Compound & Symmetry & System & Functional & Work function φ [eV] \\
\hline
rutile TaO₂ & P4₂/mnm & (110)-oriented surface & r2SCAN & 3.7 \\
Ti₂NbSi & Cmcm & (001)-oriented surface & r2SCAN & 2.8 \\
La₃RhIr & C2/m & (001)-oriented surface & r2SCAN & 2.5 \\
ZrGaGe & Cmcm & (151)-oriented surface & r2SCAN & 3.9 \\
Y₂N & R3̄m & (101̄7)-oriented surface & r2SCAN+rVV10 & 3.1 \\
FePd₅ & Cmmm & (010)-oriented surface & r2SCAN & 4.8 \\
D8m W₅Si₃ & - & (100)-oriented surface & r2SCAN & 4.3 \\
YIrZn2 & Cmcm & (170) surface & r2SCAN & 3.5 \\